According to vdW-DF-cx, TlMgCsF₄ in I4mm has a lowest optical phonon frequency at Γ (imaginary shown as negative) of 48.68 1/cm.
At the PBEsol level, HfZr5In3N3 in Cm shows an incompressibility of 144 GPa.